Simulation summary

We ran DFT-LDA on Cu2 Mg4 Ni1 (R-3m, No. 166) and found that its density of states within about 0.2 eV of the Fermi energy is 0.416 states/eV per atom.
We ran HISS on Ga1 Sc1 (1 0 0) (Cmcm, No. 63) (4.0 Å film) and found that its density of states within about 0.2 eV of the Fermi energy is 1.193 states/eV per atom.
When Au1 Cr1 Pd3 (1 1 0) (C2/c, No. 15) (8.6 Å film) is calculated with HSE (remark: not the ground state), the density of states within about 0.2 eV of the Fermi energy is 0.226 states/eV per atom, the spin polarization P close to the Fermi level is -2.36 % and the maximum site-projected spin moment is 3.780 Bohr magnetons.
When Ga3 Y1 (10-11) (R-3m, No. 166) (10.4 Å film) is calculated with vdW-DF3-opt2, the density of states within about 0.2 eV of the Fermi energy is 0.426 states/eV per atom.
When a nanosheet of Hf1 Se3 Te1 V1 (Cm, No. 8) (2 layers) is calculated with r2SCAN+D3(BJ), the density of states within about 0.2 eV of the Fermi energy is 0.343 states/eV per atom, the spin polarization P close to the Fermi level is 63.17 % and the maximum site-projected spin moment is 1.627 Bohr magnetons.
We ran r2SCAN+rVV10 on Heusler ScNi2Al (1 1 0) (8.5 Å film) and found that its density of states within about 0.2 eV of the Fermi energy is 0.610 states/eV per atom.
We ran r2SCAN+rVV10 on Co1 Sc1 Si2 Ti1 (0 1 0) (C2/m, No. 12) (7.7 Å film) and found that its density of states within about 0.2 eV of the Fermi energy is 0.884 states/eV per atom.
We ran HSE on Ga1 K1 (0 0 1) (Pnma, No. 62) (12.7 Å film) (remark: doubtful) and found that its density of states within about 0.2 eV of the Fermi energy is 0.450 states/eV per atom.
We ran HISS on a (10-11) film of Ta6Al7 (about 13 Å thick) and found that its density of states within about 0.2 eV of the Fermi energy is 0.460 states/eV per atom.
When As1 Ca1 F1 Ru1 (P4/nmm, No. 129) is calculated with GGA-PBEsol, the density of states within about 0.2 eV of the Fermi energy is 0.241 states/eV per atom.
When Mg3 Sc1 Y2 (1 1 0) (P4/mmm, No. 123) (10.4 Å film) is calculated with GGA-PBEsol, the density of states within about 0.2 eV of the Fermi energy is 1.397 states/eV per atom.
We ran GGA-PBEsol on the (1 0 0) surface plane of Co2B (dicobalt boride) (I4/mcm, No. 140) (7.4 Å film) and found that its density of states within about 0.2 eV of the Fermi energy is 1.182 states/eV per atom, its spin polarization P close to the Fermi level is -60.88 % and its maximum site-projected spin moment is 1.339 Bohr magnetons.
We ran HSEsol on Ge2 Hf1 Sc2 (P4/mbm, No. 127) and found that its density of states within about 0.2 eV of the Fermi energy is 0.577 states/eV per atom.
When In1 Mg7 Sn2 (1 0 0) (I4/mmm, No. 139) (7.2 Å film) is calculated with r²SCAN, the density of states within about 0.2 eV of the Fermi energy is 0.278 states/eV per atom.
When Al3 Cu2 Rh1 (11-20) (P-3m1, No. 164) (4.2 Å film) is calculated with r²SCAN (remark: doubtful), the density of states within about 0.2 eV of the Fermi energy is 0.365 states/eV per atom.
We ran GGA-PBEsol on Mg1 N4 Zr3 (1 0 0) (I4/mmm, No. 139) (11.3 Å film) and found that its density of states within about 0.2 eV of the Fermi energy is 0.264 states/eV per atom.
When the (0001) surface of Ca2Pd6Si (R-3m) (5.0 Å film) is calculated with HSE, the density of states within about 0.2 eV of the Fermi energy is 0.211 states/eV per atom.
When a (010)-oriented slab of Ni2 P3 V4 (about 10 Å thick ({10-10} on the underlying hexagonal axes), with W for the outermost V) is calculated with HSEsol, the density of states within about 0.2 eV of the Fermi energy is 0.367 states/eV per atom.
We ran BEEF-vdW on Ni1 Si2 Zr1 (0 0 1) (Cmcm, No. 63) (9.6 Å film) and found that its density of states within about 0.2 eV of the Fermi energy is 0.441 states/eV per atom.
When a (110)-oriented slab of In1 Mg3 Zn2 (about 9 Å thick (on the ordered crystal's own axes), with Ca for the outermost Mg) is calculated with r²SCAN, the density of states within about 0.2 eV of the Fermi energy is 0.400 states/eV per atom.
When S1 Sb1 Sc2 (11-20) (R3m, No. 160) (9.3 Å film) is calculated with r2SCAN+SOC, the density of states within about 0.2 eV of the Fermi energy is 0.327 states/eV per atom.
When Ba1 Ge2 Mn2 (1 0 1) (I4/mmm, No. 139) (7.7 Å film) is calculated with GGA-PBEsol, the density of states within about 0.2 eV of the Fermi energy is 0.717 states/eV per atom, the spin polarization P close to the Fermi level is -19.67 % and the maximum site-projected spin moment is 2.703 Bohr magnetons.
When Gd1 Pt2 Si2 (1 0 0) (P4/nmm, No. 129) (8.3 Å film) is calculated with BEEF-vdW, the density of states within about 0.2 eV of the Fermi energy is 0.503 states/eV per atom, the spin polarization P close to the Fermi level is -35.10 % and the maximum site-projected spin moment is 6.751 Bohr magnetons.
We ran GGA-PBEsol on the (100) surface of MnCo4Ni4 (I4/mmm) (11.1 Å film) and found that its density of states within about 0.2 eV of the Fermi energy is 1.282 states/eV per atom, its spin polarization P close to the Fermi level is -50.14 % and its maximum site-projected spin moment is 2.992 Bohr magnetons.